Calculations on OH⁻-induced splitting of MoO2(OH)-OMoO2OH (MoO3 model cluster) at its Mo–O bond under aqueous conditions (3 additional explicit water molecules, 1 M etchant, hydrolysis) with ωB97M-V/SMD//B3LYP-D4 (remark: this method missed its lab check; the change with temperature is unreliable; the metal has fewer neighbors than in many solids, so may react far more easily than its film; the metal may hold too few waters; ωB97M-V's barriers on metals are below measured ones; forms with a further bridge, which can be much lower, were left out) yield a Gibbs energy barrier at 80 °C (largest rise from the reactants or any minimum reached first) of 30.4 kJ/mol and a log10 of the Eyring rate per bond in s⁻¹ (80 °C, 1 mol/L of etchant) of 8.4.

With DFT (r2SCAN), we obtain for an O vacancy in amorphous In-Ga-Sn-Zn oxide (In:Ga:Sn:Zn = 2:1:1:2) (remark: a learned potential made the glass; not checked against measurements) a standard deviation over sites of the lowest single-hop barrier (charge +2, the vacancy moves) of 0.33 eV.

With PBEsol on rescaled r2SCAN geometries, we obtain for cleavage through a sheet of Ge on Si sites in the (111) plane of Si (Fd-3m) (3.9 Ge per nm² or 1 per 2 primitive cells of the plane, neutral cell, cut between atomic planes 2.36 Å apart) (remark: not checked against measurements) a change in the rigid work of separation per Ge atom (from the pure crystal's) of -0.18 eV, a peak traction (in rigid separation, estimated at r2SCAN's peak opening) of 20.7 GPa and a relative change in the peak traction (from the pure crystal's, estimated at r2SCAN's peak opening) of -3.3 %.

Calculations on Ga-doped monoclinic Hf0.75Zr0.25O2 (P21/c) with Ga on 12.5% of cation sites and charge-compensating vacancies on 3.12% of O sites (zero stress, one Hf21Zr7Ga4O62 special quasirandom structure (SQS)) with hybrid DFT (HSE06) yield a mean static permittivity (at fixed strain) of 17.8, a lowest principal static permittivity (at fixed strain) of 15.0, a middle principal static permittivity (at fixed strain) of 18.3 and a highest principal static permittivity (at fixed strain) of 20.2.

With r2SCAN+rVV10, we obtain for cleavage along the (0001) plane of HfS2 (#164) (1T, interplanar spacing at the cut 3.00 Å, S outermost on both halves) (remark: on a k-mesh that may miss the band edges) a calculated band gap (at a rigid opening of 1.05 Å) of 1.50 eV, a calculated band gap (at a rigid opening of 1.4 Å) of 1.51 eV, a calculated band gap (at a rigid opening of 1.9 Å) of 1.52 eV, a calculated band gap (at a rigid opening of 2.6 Å) of 1.53 eV and a calculated band gap (at a rigid opening of 3.6 Å) of 1.53 eV.

With LC-ωPBE-D3(BJ)/SMD//B3LYP-D4, we obtain for Si-O scission of Si(CF3)(OH)2-OSiH3 by H2O in pure water, modelling a low-k film or a silane-derived monolayer (3 additional explicit water molecules, pure water, associative mechanism) (remark: this method missed its lab check) a Gibbs energy of the product complex relative to the separated reactants (25 °C) of 21.1 kJ/mol.

With PBEsol ΔSCF on r2SCAN+rVV10 geometries, we obtain for a C atom (in a molecule with no bond to the surface; bonded to H, 2 C and Zr; one of 5 alike) of intact adsorbed ZrCp(NMe2)3 on β-Si3N4(0001) with 6.0 NH2 and 6.0 NH per nm² (coverage 0.67 per nm²) (remark: not checked against measurements) a core-level C 1s binding-energy shift (relative to C bonded to H, 2 C and Zr in gaseous ZrCp(NMe2)3) of -0.61 eV.

Calculations on Mn_Ga in ordered Ga0.875Al0.125As (#216) (chemically ordered alloy, 4a site, 4 As neighbors, mean bond length 2.46 Å) with DD-RSH-CAM (remark: a further charge may be stable; this method missed its lab check) yield a highest stable charge of 0.00 e and a lowest stable charge of -1 e.

With DFT (LDA), we obtain for tetragonal (P42/nmc) HfO2 with Tb on 12.5% of the cation sites and compensating vacancies on 3.12% of the O sites (stress-free, one quasi-random Hf28Tb4O62 cell) (remark: not checked against measurements; the tetragonal cell is distorted, and is tetragonal only on average; 4f levels left out) a calculated band gap (counting any defect levels) of 4.27 eV.

With harmonic transition-state theory on rev-vdW-DF2, we obtain for the reaction Pt(CH3)2(CO)2* → Pt(CH2)(CH3)(CO)2* + H* on Si-terminated PtSi(011) (axes b < a < c) precovered with 2.5 H per nm² (1.58 nm² cell) (remark: this method missed its lab check on clean surfaces' barriers; it may split as it lands; may be too fast, as any rise to the separated fragments isn't counted) a log10 of the forward rate constant in s⁻¹ (200 °C) of -0.1, a log10 of the forward rate constant in s⁻¹ (300 °C) of 2.1 and a log10 of the forward rate constant in s⁻¹ (400 °C) of 3.6.

Calculations on a polar orthorhombic Hf0.5Zr0.5O2(111) thin film (space group Pca2_1) with platinum (111) top and bottom electrodes shorted together (6 cation planes thick, ordered alloy, fcc Pt strained to fit the film, abrupt single-domain model, polarization counted from cubic fluorite, with 1/2 O added and 1/2 H added for each outermost cation at its top interface, polarized away from the top interface) with TASK on r2SCAN+rVV10 geometries (remark: the same calculation in HSE06 missed its lab check; an electrode reconstructed) yield an electron barrier (interface that the polarization points away from) of 3.48 eV, an electron barrier (interface that the polarization points toward) of 2.81 eV, a hole barrier (interface that the polarization points away from) of 1.83 eV and a hole barrier (interface that the polarization points toward) of 2.50 eV.

Calculations on a F interstitial defect adjacent to vanadium replacing Si in 4H-SiC (#186) (polytype: 4H, charge: -2, electron spin: 1, site: hexagonal Si, symmetry: ~Cs) with r2SCAN on HSE06 geometries yield a net spin on all the C atoms of 0.01 electrons, a net spin on all the F atoms of 0.04 electrons, a net spin on all the Si atoms of 0.16 electrons and a net spin on all the V atoms of 1.80 electrons.

Calculations on interstitial Al in Zn4SeS3 (P-43m) (an ordered alloy) with r2SCAN with HSE06 band edges (remark: a lower state may be missing; the guest may have taken a host atom's site; such peaks were too low in GaN) yield an emission peak if radiative (hole capture at charge +1) of 1.11 eV.

Calculations on N on O's site next to interstitial Li in monoclinic HfO2 (P21/c) (charge +1, spin 1/2, on the O site with 3 Hf at a mean 2.08 Å, about C1 symmetry, nucleus: N with 1 Li at 2.11 Å and 3 Hf at 2.14 to 2.22 Å, part of the defect and with the most spin) with hybrid DFT (HSE06) (remark: this charge is never the stable one) yield an isotropic ¹⁴N hyperfine coupling a of 18.8 MHz, an axial ¹⁴N hyperfine coupling b (A∥ = a + 2b) of 36.8 MHz, a quadrupole coupling eQVzz/h of ¹⁴N of 6.30 MHz, a field-gradient asymmetry η of 0.08, a net spin on the atom (in its Voronoi cell) of 0.844 electrons and a net s spin on the atom (in its PAW sphere) of 0.017 electrons.

With r2SCAN with half a core hole, we obtain for an O atom (neighbours Ga at 1.81 Å (which has 4 O), Ga at 1.87 Å (4 O), Zn at 1.92 Å (4 O); 2.65 Å from the defect) at an O vacancy (charge 0; the missing O was bonded to 1 In, 2 Ga and 1 Zn; nearest metals In at 1.6 Å, Ga at 1.7 Å, Ga at 2.3 Å, Zn at 2.8 Å and Ga at 3.4 Å) in a-InGaZnO (In:Ga:Zn = 2:3:1) (1 eV broadening applied, energy calibrant: measured ZnO peak) (remark: such values missed their lab check; a learned potential made the glass) an onset of the O K-edge absorption (where the cross-section reaches 0.25 Mb) of 532.47 eV, a centroid of the O K-edge absorption (over 528 to 548 eV) of 539.17 eV, a peak energy of the O K-edge absorption (1st of 3 peaks) of 536.7 eV, a peak energy of the O K-edge absorption (2nd of 3 peaks) of 538.8 eV and a peak energy of the O K-edge absorption (3rd of 3 peaks) of 544.7 eV.

With RPBE//rev-vdW-DF2, we obtain for the reaction Ru(C2H5)Cp(CO)2* → Ru(C2H5)Cp(CO)* + CO* on Ru(0001) precovered with 5.0 O per nm² (supercell area of 1.59 nm²) an energy of the transition state relative to the gas-phase reactant of 0.35 eV and an energy of the transition state less that on the clean surface, both relative to the gas of 0.64 eV.

Calculations on Si on Y's site in cubic Y2O3 (Ia-3) (charge +2, spin 1/2, on the Y site with 6 O at a mean 2.28 Å, about C1 symmetry) with hybrid DFT (HSE06) yield a net spin on all the O atoms of 1.03 electrons, a net spin on all the Si atoms of 0.00 electrons and a net spin on all the Y atoms of -0.03 electrons.

With rev-vdW-DF2, we obtain for an ordered monolayer of the sulfonic acid C4H10O3S (R-SO3H → RSO3* + H*, R = butyl, H* on a surface anion) on bare hexagonal La2O3(0001) (3.74 molecules per nm², 2 per cell) (remark: includes a rearrangement of the surface) a number of gauche bonds in the tails of 0 per cell, a mean number of bonds to the surface of 4 per molecule and a mean bond length from the molecule's O to the surface's La of 2.83 Å.

Calculations on the reaction SiH3CH3* → CH3* + SiH3* on Si-terminated NbSi2(10-12) precovered with 7.8 CH3 per nm² (supercell area of 1.53 nm²) with RPBE//rev-vdW-DF2 (remark: the barrier may be far too high, as the path may not begin at the reactant's lowest pose; the surface itself rearranges; the layer rearranges into a higher form than its reference, and a lower one may exist; may include a further rebuilding of the surface; the clean surface was searched harder than the layer; only an estimate, as no saddle converged; it binds differently on the clean surface) yield an energy of the transition state less that on the clean surface, both relative to the gas of 1.29 eV.

With DFT (r2SCAN), we obtain for the H_i–C_As pair in zinc-blende AlAs (#216) (charge -2, atom: As with 4 Al at 2.44 to 2.74 Å, 3.8 Å from the defect) a Bader charge of As (ground state) of -1.93 e and a change in the Bader charge of As (from the perfect crystal) of 0.06 e.

With HISS, we obtain for Cu on Si's site near the interface of pseudomorphic Si0.75Ge0.25 on Si(001) (2.0 Å into the Si from interface 1, at a site bonded to 4 Si, Fermi level at the VBM of Si0.75Ge0.25, against fcc Cu and Si) (remark: one site in one model; a hybrid's energy for a metal is a doubtful reference; not checked against measurements) a formation energy (charge +1) of 3.17 eV, a formation energy (charge 0) of 3.08 eV, a formation energy (charge -1) of 3.45 eV, a formation energy (charge -2) of 4.27 eV and a formation energy (charge -3) of 5.60 eV.

Calculations on diffusion of the pair of substitutional S and a vacancy on Si sites along the (114)[1-10] symmetric tilt grain boundary in C11b WSi2 with DFT (r2SCAN) (remark: not checked against measurements) yield a segregation energy from the same defect in bulk WSi2 (negative if bound) of -2.48 eV.

With harmonic transition-state theory on RPBE//rev-vdW-DF2, we obtain for the reaction PtHF5* → PtF5* + H* on Pt(111) (remark: the path may rise further; only an estimate, as no saddle converged; further bonds break past the saddle) a log10 of the forward rate constant in s⁻¹ (200 °C) of -1.2, a log10 of the forward rate constant in s⁻¹ (300 °C) of 1.2, a log10 of the forward rate constant in s⁻¹ (400 °C) of 2.8 and a log10 of the backward rate constant in s⁻¹ (300 °C, per site at unit coverages) of 1.4.

Calculations on MgZnO2 (Pmc21) with 6.25% of the Zn sites occupied by Nb (1.3×10²¹ cm⁻³) (chemically ordered alloy, periodic neutral impurities, r2SCAN lattice of the undoped host, spin-orbit coupling neglected) with DFT (r2SCAN) (remark: the same calculation in HSE06 missed its lab check) yield a rise of the absorption edge (undoped host with as many electrons in rigid bands) of 1.109 eV, an optical effective mass (undoped host with as many electrons in rigid bands) of 0.506 m_e and a unscreened plasma energy (undoped host with as many electrons in rigid bands) of 1.90 eV.

Calculations on a C atom (in C12H29N3Ta; bonded to 3 H and C; one of 7 alike) of the adsorbed product of the step O-H* + Ta(NtBu)(NEt2)3 → O-Ta(NtBu)(NEt2)2* + HNEt2 on hydroxylated α-Al2O3(0001) termination with 15.3 μ-OH/nm² (surface coverage 0.73 nm⁻²) with HSE06 ΔSCF on r2SCAN+rVV10 geometries (remark: not checked against measurements; the product may have lower forms) yield a core-level C 1s binding-energy shift (relative to C bonded to 3 H and C in gaseous Ta(NtBu)(NEt2)3, C-C 1.53 Å) of -0.99 eV.

With DD-PBE0 + transition-state theory with r2SCAN prefactors, we obtain for O-vacancy defect in an a-In-Ga-O film composition of In:Ga = 3:1 (atomic) (realization no. 6 of the 180-atom cell) (remark: a learned potential made the glass; not checked against measurements; corrected for the glass's own relaxation) a log10 of the defect's diffusivity in cm²/s (at 200 °C, Fermi level at the conduction band minimum, with trapping at charge 0) of -14.2.

Calculations on an O atom (neighbours Ga at 1.86 Å (which has 4 O), Ga at 1.96 Å (3 O), In at 2.14 Å (6 O); 2.28 Å from the defect) at an O vacancy (charge 0; the missing O was bonded to 3 Ga; nearest metals Ga at 1.2 Å, Ga at 1.7 Å, Ga at 3.0 Å, Zn at 3.1 Å and Ga at 3.5 Å) in a-InGaZnO (In:Ga:Zn = 1:4:1) with LAK ΔSCF on r2SCAN geometries (remark: not checked against measurements; a learned potential made the glass) yield a core-level O 1s binding-energy shift (relative to its element's mean in the defect-free film) of 0.15 eV.

With LAK on r2SCAN geometries, we obtain for an In atom (bonded to 5 O; 2.82 Å from the defect) at an O vacancy holding one H (charge +1; as H on metal; the missing O was bonded to 3 In and 1 Ga; nearest metals Ga at 1.7 Å, In at 2.4 Å, In at 2.4 Å, In at 2.8 Å and Zn at 3.5 Å) in a-InGaZnO (In:Ga:Zn = 5:1:6) (remark: such values missed their lab check, which had only other elements; a learned potential made the glass) a quadrupole coupling C_Q of ¹¹⁵In of 256 MHz.

Calculations on CuAlP2Se6 (monolayer, CuInP2S6-type) (upward dipole, relaxed starting from a polar structure) with DFT (PBEsol) (remark: not checked against measurements; another form is lower than the polar one) yield a valence band maximum relative to the vacuum above of -5.299 eV and a conduction band minimum relative to the vacuum above of -3.904 eV.

Calculations on an In atom (bonded to 6 O; to 5 O without the defect; 3.80 Å from the defect) at interstitial H (charge -1; as a hydroxyl; nearest metals Zn at 2.3 Å, Zn at 2.4 Å, Zn at 2.6 Å, Ga at 2.8 Å and Ga at 3.5 Å) in a-InGaZnO (In:Ga:Zn = 1:2:1) with DFT (r2SCAN) (remark: such values missed their lab check, which had only other elements; a learned potential made the glass; metals trap two of the electrons, and in HSE06 such forms are almost never as stable as charge +1; includes a lasting rearrangement of the glass; the sign means little, as η is near 1) yield a quadrupole coupling C_Q of ¹¹⁵In of 190 MHz and a field-gradient asymmetry η of 0.93.

With DFT (r2SCAN), we obtain for an O atom (bonded to 1 In and 2 Ga; 3.13 Å from the defect) at interstitial H (charge -1; as a hydroxyl; nearest metals Ga at 2.4 Å, In at 2.7 Å, Ga at 2.8 Å, Ga at 3.1 Å and Ga at 3.2 Å) in amorphous ternary oxide containing indium and gallium in a mole ratio of 1 to 2 (remark: such values missed their lab check; a learned potential made the glass; metals trap two of the electrons, and in HSE06 such forms are almost never as stable as charge +1; includes a lasting rearrangement of the glass) a quadrupole coupling C_Q of ¹⁷O of 5.25 MHz and a field-gradient asymmetry η of 0.28.

Calculations on a surface Ta atom (bonded to 5 N, and to O of the adsorbate; 0.6 Å below the adsorbate-free surface's top heavy atom) beside intact adsorbed SiMe3(OMe) on bare, distorted (100) surface of cubic TaN (surface coverage 0.65 nm⁻²) with RPBE ΔSCF on r2SCAN+rVV10 geometries (remark: its lab check passed, but had no case like this; the thin slab distorts; the surface is metastable, as it has a lower form; the slab is probably too thin, so it may be 0.4 eV off; at best metastable, as a reacted form is lower) yield a core-level Ta 4f7/2 binding-energy shift (relative to the substrate's own line) of 0.00 eV.